{"formula": "BiSbSeTe2", "case": "isolated sheet", "xc": "WC", "remark": "doubtful", "VBM depth below vacuum [eV]": 5.21}
{"formula": "In2GaSb3S9", "case": "isolated sheet", "xc": "r2SCAN", "remark": "doubtful", "VBM depth below vacuum [eV]": 5.80}
{"formula": "ZrSnS4", "case": "isolated sheet", "xc": "r2SCAN", "VBM depth below vacuum [eV]": 6.86}
{"formula": "MoTe2 (molybdenum(IV) telluride)", "case": "isolated sheet, +2.4% uniaxial strain along a shortest lattice vector", "xc": "PBEsol", "VBM depth below vacuum [eV]": 4.98}
{"formula": "HfSSe", "case": "isolated sheet", "xc": "PBEsol", "VBM depth below vacuum [eV]": 5.67}
{"formula": "CrGeTe3 (chromium germanium tritelluride)", "case": "isolated sheet, +2.4% biaxial strain in its plane", "xc": "LDA", "VBM depth below vacuum [eV]": 5.40}
{"formula": "W3S4Se2", "case": "isolated sheet, +3% biaxial strain in its plane", "xc": "PBEsol", "remark": "doubtful", "VBM depth below vacuum [eV]": 5.21}
{"formula": "ordered Sn0.5Ge0.5Se", "case": "isolated sheet", "xc": "LDA", "VBM depth below vacuum [eV]": 5.04}
{"formula": "CdI2 (cadmium diiodide)", "case": "isolated sheet, +3% biaxial strain in its plane", "xc": "PBEsol", "VBM depth below vacuum [eV]": 6.49}
{"formula": "MoS2 (molybdenum(IV) sulfide)", "case": "isolated sheet", "xc": "LDA", "VBM depth below vacuum [eV]": 6.16}
{"formula": "InSbSe3", "case": "isolated sheet, on the lattice of BiSbSe3", "xc": "PBE", "remark": "doubtful", "VBM depth below vacuum [eV]": 5.90}
{"formula": "ordered GaTe0.5Se0.5", "case": "isolated sheet", "xc": "r2SCAN", "remark": "doubtful", "VBM depth below vacuum [eV]": 5.39}
{"formula": "MoSe2 (molybdenum(IV) selenide)", "case": "isolated sheet, +1% biaxial strain in its plane", "xc": "PBEsol", "VBM depth below vacuum [eV]": 5.41}
{"formula": "TlGaS2 (thallium thiogallate)", "case": "isolated sheet", "xc": "PBE", "remark": "doubtful", "VBM depth below vacuum [eV]": 5.62}
{"formula": "GeSnSe4", "case": "sheet", "xc": "WC", "VBM depth below vacuum [eV]": 5.81}
{"formula": "WTe2 (tungsten(IV) telluride)", "case": "isolated sheet, +2% biaxial strain in its plane", "xc": "HSEsol", "VBM depth below vacuum [eV]": 5.13}
{"formula": "ordered CdS0.5Se0.5", "case": "isolated sheet", "xc": "PBE", "remark": "doubtful", "VBM depth below vacuum [eV]": 4.73}
{"formula": "WSSe", "case": "isolated sheet", "xc": "MS2", "remark": "doubtful", "VBM depth below vacuum [eV]": 5.91}
{"formula": "ZrSe2 (zirconium(IV) selenide)", "case": "isolated sheet", "xc": "PBE", "VBM depth below vacuum [eV]": 5.62}
{"formula": "SnSSe", "case": "sheet, on the lattice of TiSSe", "xc": "r2SCAN", "remark": "doubtful", "VBM depth below vacuum [eV]": 4.91}
{"formula": "ordered SnS0.5Se0.5", "case": "isolated sheet", "xc": "PBE", "remark": "doubtful", "VBM depth below vacuum [eV]": 4.56}
{"formula": "Hf2ZrS2Se4", "case": "isolated sheet, +0.75% uniaxial strain in its plane, at right angles to a shortest lattice vector", "xc": "r2SCAN+rVV10", "remark": "doubtful", "VBM depth below vacuum [eV]": 6.13}
{"formula": "ordered Hf0.5Zr0.5S2", "case": "isolated sheet", "xc": "r2SCAN+rVV10", "VBM depth below vacuum [eV]": 6.77}
{"formula": "CuTe2Br", "case": "sheet", "xc": "PBEsol", "VBM depth below vacuum [eV]": 5.11}
{"formula": "TiSSe", "case": "isolated sheet, on the lattice of MoSSe", "xc": "PW91", "remark": "doubtful", "VBM depth below vacuum [eV]": 5.76}
{"formula": "VOBr (vanadium(III) oxide bromide)", "case": "isolated sheet", "xc": "r2SCAN", "VBM depth below vacuum [eV]": 5.55}
{"formula": "Sb2Te3 (antimony tritelluride)", "case": "isolated sheet", "xc": "r2SCAN", "VBM depth below vacuum [eV]": 5.07}
{"formula": "TiO2 (titanium(IV) oxide)", "case": "isolated sheet", "xc": "PBEsol", "VBM depth below vacuum [eV]": 8.36}
{"formula": "PtSe2 (platinum(IV) selenide)", "case": "isolated sheet", "xc": "r2SCAN", "VBM depth below vacuum [eV]": 5.95}
{"formula": "HfS2 (hafnium(IV) sulfide)", "case": "isolated sheet", "xc": "HSEsol", "VBM depth below vacuum [eV]": 7.02}
{"formula": "SnBiSbSe4", "case": "isolated sheet", "xc": "r2SCAN", "remark": "doubtful", "VBM depth below vacuum [eV]": 5.68}
{"formula": "HfO2 (hafnium dioxide)", "case": "isolated sheet", "xc": "PBEsol", "VBM depth below vacuum [eV]": 7.96}